* ReTa3Se8 (#44), neutral antisite Re on the Ta sublattice (Re_Ta) (site 2 of 2), simulation box of 24 atoms: rVV10 (remark: doubtful: the average over energy may be far from the value at the Fermi level itself, and can even change the other way) N(E) within ~0.4 eV of EF 0.201 states/eV per atom
* BaCu (R-3m), La substituting for Ba, 1 in 14: GGA-PBEsol N(E) within ~0.4 eV of EF 0.794 states/eV per atom
* PbRu8B9 (#160), far configuration: GGA-PBEsol N(E) within ~0.4 eV of EF 0.314 states/eV per atom
* AlFr2Sb2 (#15): HSE N(E) within ~0.4 eV of EF 0.704 states/eV per atom
* Fe3Al (Fm-3m), Ca substituting for Fe (next to 4 Al and 4 Fe), 1 in 24: GGA-PBEsol N(E) within ~0.4 eV of EF 0.970 states/eV per atom, spin polarization near EF -28.49 %, M_tot per cell 44.41 Bohr magnetons, highest spin magnetic moment among all atomic sites 2.381 Bohr magnetons
* SrAu6Ga2 (C2/m): HSE N(E) within ~0.4 eV of EF 0.296 states/eV per atom
* Au6AgIn3 (P21/m), neutral Au-on-In antisite (next to 1 Ag and 8 Au), 40-atom cell: GGA-PBEsol N(E) within ~0.4 eV of EF 0.318 states/eV per atom
* Mo3Ta (#129), Zr on the Ta site (Zr_Ta), 1/8 substitution: r²SCAN N(E) within ~0.4 eV of EF 0.442 states/eV per atom
* RuMn4W (#216): BLYP (remark: doubtful: the average over energy may be far from the value at the Fermi level itself, and can even change the other way) N(E) within ~0.4 eV of EF 1.300 states/eV per atom
* Al8Co4Sc (#139), neutral antisite Sc on the Co sublattice (Sc_Co), simulation box of 26 atoms: LDA N(E) within ~0.4 eV of EF 0.568 states/eV per atom
* Ti2NAs (#194): vdW-DF-cx N(E) within ~0.4 eV of EF 0.380 states/eV per atom
* Sn3Y5 (#193), Zn on the Sn site (Zn_Sn), 1/12 substitution: r²SCAN+SOC N(E) within ~0.4 eV of EF 0.622 states/eV per atom
* D019 WIr3 (P63/mmc), Zn substituting for Ir, 1 in 18: r²SCAN N(E) within ~0.4 eV of EF 0.548 states/eV per atom
* Mo5VTi2 (#139), neutral missing vanadium atom (Va_V), simulation box of 32 atoms: HSE N(E) within ~0.4 eV of EF 0.790 states/eV per atom
* Ga3PtRu2 (#123), neutral missing Ga atom (v_Ga) (next to 6 Ga, 4 Pt and 4 Ru), simulation box of 24 atoms: GGA-PBEsol N(E) within ~0.4 eV of EF 0.665 states/eV per atom
* Ag12CuAu (Cmmm): BEEF-vdW N(E) within ~0.4 eV of EF 0.261 states/eV per atom